Computed values

r²SCAN predicts that GaNi3Ca2 (space group P63/mmc, no. 194) has a (ρλ)_max (worst transport axis) of 23.8 ×10⁻¹⁶ Ω m².
r²SCAN gives Bi2YTlO6 (space group R3, no. 146) a ΔEf of -1.8 eV atom⁻¹.
HSE06 predicts that Ba3O2At2 (space group C2/m, no. 12) has a computed minimum direct band gap of 3.55 eV, a computed Eg (with SOC) of 3.03 eV and a computed minimum direct band gap with spin-orbit coupling of 3.03 eV.
r2SCAN+U predicts that CsCrSnF6 (space group Cm) has an atomic volume of 18 A^3/atom.
r²SCAN gives Ru5VHf4 (space group P4/mmm, no. 123) an atomic volume of 16 A^3/atom.
r2SCAN+rVV10 gives Rb2BeSe2 (space group Ibam) a minimum beryllium–selenium bond distance d_min of 2.30 angstrom and a minimum rubidium–selenium bond distance d_min of 3.36 angstrom.
r²SCAN predicts that Sc2CoNi3 (space group P63/mmc) has a (ρλ)_max (worst transport axis) of 26.5 ×10⁻¹⁶ Ω m².
r²SCAN predicts that V5Cr (space group Cmmm) has a main component Vzz of the EFG tensor at Cr of 0.14 ×10²¹ V/m², a η of the EFG at Cr of 0.89, an unsigned quadrupole coupling constant (QCC) of Cr of 0.518 MHz and a max. NQR freq. (Cr) of 0.291 MHz.
HSE06 predicts that CrMnO4 (space group Cmcm, no. 63) has a largest unsigned sphere-projected magnetic moment among manganese sites of 4.09 Bohr magnetons and a largest unsigned sphere-projected magnetic moment among chromium sites of 0.28 Bohr magnetons.
r²SCAN gives Ta3V3C (space group Fd-3m) a L* (CIELAB colour) of 81, an a* of -1, a yellowness (b*) of 4 and a chroma C* of 4.
r2SCAN+U predicts that RbNaNpF6 (space group P-31c) has a Np-projected spin moment magnitude from a calculation with spin-orbit coupling of 2.45 Bohr magnetons and a net spin magnetisation including spin-orbit coupling of 2.87 μB per formula unit.
r²SCAN predicts that Zn2Pt3Y (space group P63/mmc, no. 194) has a real dielectric function ε1(633 nm) of -7.5 and an imaginary part of the relative permittivity at 633 nm of 11.
r²SCAN gives Sn2ZnPdCa (space group I-4m2, no. 119) an imaginary dielectric function ε2 (interband only) at 3 eV of 14 and an imaginary dielectric function ε2 (interband only) at 5 eV of 6.7.
r²SCAN gives Os2PrB2 (space group Fddd, no. 70) an elastic constant C44 of 45.8 GPa, an elastic constant C55 of 67.3 GPa and an elastic constant C66 of 91.8 GPa.
r2SCAN+U gives NpIn2KI6 (space group R3, no. 146) a Np magnetic moment of 3.87 Bohr magnetons.
r²SCAN gives AlZnCuRu (space group Pmmm, no. 47) a L* (CIELAB colour) of 73, an a* of 4, a yellowness (b*) of 7 and a chroma C* of 7.
r2SCAN+rVV10 predicts that Hg4TeSeS2 (space group I-42m, no. 121) has an imaginary dielectric function ε2 (interband only) at 3 eV of 6.7 and an imaginary dielectric function ε2 (interband only) at 5 eV of 7.7.
r²SCAN predicts that AgMg11Y (space group C2/m, no. 12) has an electron population outside the atomic regions per formula unit of 4.47.
r²SCAN predicts that Al5Sr5Si (space group P-6m2, no. 187) has a shortest Al–Al distance of 2.69 angstrom, a minimum strontium–aluminum bond distance d_min of 3.29 angstrom and a minimum strontium–silicon bond distance d_min of 3.32 angstrom.
r2SCAN+rVV10 predicts that C15H9NO4S (space group P-1, no. 2) has a ΔEf of -0.2 eV atom⁻¹.
r²SCAN gives K2AgAsO4 (space group I-4) an energy above hull (E_hull) of 23 meV per atom, a cohesive energy of the solid of 3.84 eV atom⁻¹ and a density ρ of 4.01 g/cm^3.
r2SCAN+U gives TlSrMoF6 (space group P-31c) an average partial charge on thallium by Bader partitioning of 0.91 e, an average partial charge on strontium by Bader partitioning of 1.74 e, an average partial charge on molybdenum by Bader partitioning of 2.15 e and an average partial charge on fluorine by Bader partitioning of -0.80 e.
r2SCAN+rVV10 predicts that Mn2CuTe4 (space group Fd-3m, no. 227) has a net magnetization of 1.0 μB/atom.
r2SCAN+rVV10 predicts that C11H16O6 (space group P21, no. 4) has a splitting of the top two valence bands of 0.03 eV.
r2SCAN+U shifted to the HSE06 gap predicts that K2Co3(P2O7)2·2H2O (space group P21/c, no. 14) has a direct-transition absorption onset at α = 1 × 10⁴ cm⁻¹ of 5.00 eV, a computed absorption edge offset above Eg of 0.22 eV, a direct-transition absorption onset at α = 10 × 10⁴ cm⁻¹ of 7.74 eV, a direct-transition absorption coefficient α(589 nm) of 0.00 per μm and an ideal solar cell efficiency for a 0.5 μm thick absorber with direct absorption only of 0.0 %.
r²SCAN gives SnB4S7 (space group Pmn21, no. 31) a conduction-band density-of-states effective mass of 1.2 m_0, an effective density of states at the conduction band edge at 300 K of 3.4e+19 cm^-3, an energy of the next conduction band above the lowest one of 0.00 eV, an effective mass of holes of 0.75 m_0, a valence-band density-of-states effective mass of 0.76 m_0 and a hole effective density of states (Nv) at 300 K of 1.7e+19 cm^-3.
r²SCAN gives NbO2F (space group P-1, no. 2) an atomic volume of 15 A^3/atom.
r²SCAN gives AlZrRh2 (space group Fm-3m, no. 225) a net magnetization of 0.0 μB/atom.
r2SCAN+rVV10 predicts that VZrSe4 (space group C2/m, no. 12) has a per-atom electron population of the occupied Zr(4d) states of 2.8, a per-atom electron population of the occupied V(3d) states of 3.7, an EF-referenced center of mass of the occupied V 3d partial DOS of -2.08 eV, a per-atom electron population of the occupied Se(4p) states of 4.4 and an EF-referenced center of mass of the occupied Se 4p partial DOS of -2.67 eV.
r2SCAN+rVV10 predicts that Cs3RbAu2Sb2 (space group Pm) has a hole effective mass along a direction 15° from [10−1] of 1.1 m_0, an effective mass of holes in the b direction of 2.1 m_0 and a hole effective mass along a direction 9° from [101] of 2.7 m_0.
r²SCAN predicts that HfCo4B (space group P6/mmm) has a density of states at the Fermi level of 0.96 per eV per atom.
r2SCAN+rVV10 gives Ce2SI2 (space group R-3m, no. 166) a ΔEf of -1.9 eV atom⁻¹.